bare ($\bar{1}$11) surface of monoclinic ZrO$_2$, surface Zr atom (bonded to 6 O, and to Cl of the adsorbate; 1.4 Å below the adsorbate-free surface's top heavy atom) beside intact adsorbed SiMe3Cl, surface coverage 0.75 nm⁻²; r2SCAN ΔSCF on r2SCAN+rVV10 geometries (remark: its lab check passed, but had no case like this; its calibration, in a metal, may not carry over; at best metastable, as a reacted form is lower; less sure for a transition metal in a compound); E$_B$(Zr 3d5/2) (adsorbate-free surface E$_{vac}$ = 0, calibrated to one experimental line): 186.84 eV